DFT results

a free-standing brookite TiO2(001) slab with 6 cation layers (planes indexed using lattice constants 9.2, 5.4, 5.1 Å, after adsorption of 5 H2O on each face of the 50 Å² cell) was studied in one-shot HSE06 on r²SCAN+rVV10 orbitals and geometries (remark: not checked against measurements; some molecules are loosely bound and turn easily; sensitive to the arrangement of H; the k-mesh can miss a band edge), where its depth of the valence band maximum below the higher of the two surface vacuum levels equals 7.48 eV and its ionization energy of the surface with the lower vacuum level equals 6.74 eV.
a free-standing (100) film of 6 cation layers cut from monoclinic (P21/c) Hf0.5Zr0.5O2 (Hf and Zr in alternate planes, with 1 × (O replaced by 2 Cl) on each face per 27 Å² cell) was studied in one-shot HSE06 on r²SCAN+rVV10 orbitals and geometries (remark: not checked against measurements; the k-mesh can miss a band edge), where its IP (average of both sides) equals 8.70 eV, its Eea averaged over the two sides equals 4.22 eV and its calculated bandgap (counting any surface states) equals 4.47 eV.
an m-ZrO2 (-111) slab in vacuum (P21/c, 5 cation layers) (1 HCl adsorbed on each surface per 44 Å² cell) was studied in r²SCAN+rVV10 (remark: not checked against measurements; sensitive to the arrangement of H; the k-mesh can miss a band edge), where its IP (average of both sides) equals 7.23 eV, its Eea averaged over the two sides equals 3.14 eV and its calculated bandgap (counting any surface states) equals 4.09 eV.
Within r²SCAN+rVV10, a freestanding (011)-oriented HfO2 thin film 8 cation layers thick, cut from the ferroelectric orthorhombic Pca2_1 phase (polar c axis, +1.5% in-plane biaxial strain, unpassivated) (remark: not checked against measurements; it may have no barrier to the lower form; only metastable; the k-mesh can miss a band edge) is found to have an ionization potential (IP) on the positive-polarization side of 4.71 eV, an ionisation energy at the polarisation's negative face of 6.43 eV, an E_vac − E_CBM at the positive polar face of 1.83 eV, an Eea (negatively polarised face) of 3.55 eV and a calculated bandgap (counting any surface states) of 2.88 eV.
a free-standing (0001) film of 6 cation layers cut from layered hexagonal (P63/mmc) GaN (3.3 x 3.3 x 4.7 Å reference cell for hkl, uncovered surfaces) was studied in r²SCAN+rVV10 (remark: the same calculation in HSE06 missed its lab check; the k-mesh can miss a band edge), where its E_vac − E_VBM(bulk) averaged over both surfaces equals 5.00 eV.
an m-ZrO2 (-111) slab in vacuum (P21/c, 6 cation layers) (bare, doped with 1 Si for Zr per 44 Å² cell, dopants in the outermost cation layer) was studied in one-shot HSE06 on r²SCAN+rVV10 orbitals and geometries (remark: not checked against measurements; the k-mesh can miss a band edge), where its ionization energy of the surface near the dopants equals 8.29 eV, its IE (face away from the dopants) equals 7.59 eV, its electron affinity (E_vac − EC), near-dopant face equals 3.19 eV, its electron affinity χ on the far side of the film equals 2.49 eV and its calculated bandgap (counting any surface states) equals 5.10 eV.